Sr₃PbTe₄(110) surface [P4/mmm, #123], 13.1 Å film
functional: DFT-PBEsol
IP: 4.6 eV

K₂NaNbO₄(100) surface [I4̄, #82], 14.3 Å film
functional: BEEF-vdW
IP: 5.8 eV

In2SiS3 [P-1], sheet, 1 layer
functional: DFT-HSE06
IP: 5.5 eV

HfWO₄(100) surface [P4/nmm, #129], 3.5 Å film
functional: DFT-PBEsol
IP: 3.8 eV

Ca₂ScSbO₆(010) surface [P2₁/c, #14], 11.3 Å film
functional: r2SCAN+D3(BJ)-ATM
IP: 6.4 eV

Mg₂Al₂S₃Te₂ [P3̄m1, #164], nanosheet, 1 layer
functional: rev-vdW-DF2
IP: 5.5 eV

Mg₂HfO₄(100) surface [C2/m, #12], 10.6 Å film
functional: HISS+SOC
IP: 8.0 eV

CaSb₂F₁₂ [P1̄, #2], nanosheet, 2 layers
functional: r2SCAN+rVV10
IP: 11.3 eV

Ag2ZnSiS4 [Pmn21], (110) surface, 10.0 Å film
functional: optB88-vdW
IP: 5.6 eV

ordered InSe₀.₇₅S₀.₂₅, nanosheet
functional: HISS+SOC
remark: doubtful
IP: 6.9 eV

CdSnGe₂O₆(001) surface [C2/c, #15], 10.5 Å film
functional: SG4
IP: 5.5 eV

La₂Se₃(0001) surface [R3̄c, #167], 9.8 Å film
functional: DFT-PBEsol
IP: 6.7 eV

FrLuS₂(112̄0) surface [R3̄m, #166], 4.0 Å film
functional: r2SCAN+SOC
IP: 5.1 eV

Cs₂AgVS₄(010) surface [Fddd, #70], 10.5 Å film
functional: DFT-HSE06
IP: 5.0 eV

InGa₄NAs₄(010) surface [Cm, #8], 5.9 Å film
functional: DFT-r2SCAN
IP: 5.4 eV

Ge₂PtS₂Te₂, neutral missing platinum atom in a sheet, 35-atom cell
functional: HISS
IP: 6.4 eV

MoSSe [Pnnm], sheet, 2 layers
functional: HISS+SOC
IP: 6.0 eV

MnSbS₂Cl(010) surface [Pnma, #62], 7.5 Å film
functional: sX-LDA
remark: not the ground state
IP: 6.6 eV

EuAl2Ge2 [P-3m1], (11-20) surface, 8.4 Å film
functional: HSE12
IP: 3.7 eV

RbGeF₂Cl(010) surface [P2₁/m, #11], 12.0 Å film
functional: SG4
IP: 5.8 eV

ordered In₀.₄Ga₀.₂Al₀.₄As(010) surface [Imm2, #44], 8.3 Å film
functional: HISS+SOC
IP: 5.7 eV

WMoS2Se2 [P2/m], sheet, 2 layers
functional: HSE06+D3
IP: 5.1 eV

ordered Ga₀.₄Al₀.₆P(100) surface [C2, #5], 12.9 Å film
functional: DFT-HSE06
IP: 5.5 eV

CdZnSe2 [Pmn21], (100) surface, 4.1 Å film
functional: DFT-PBEsol
IP: 5.9 eV